First-principles data

When a neutral Pt vacancy (site 2 of 2) in SnPt3Se8 (space group P-3m1) (36-atom cell) is calculated with optB88-vdW, the density of states within about 0.4 eV of the Fermi level is 0.336 states/eV per atom.

When Ru replacing Ga (RuGa) in Heusler Co2MnGa (space group No. 225) (site fraction 1/8) is calculated with DFT-PBEsol, the density of states within about 0.4 eV of the Fermi level is 0.687 states/eV per atom, the spin polarisation near the Fermi level is 46.64 %, the net spin moment of the cell is 37 μB and the largest spin moment on one atom is 2.811 μB.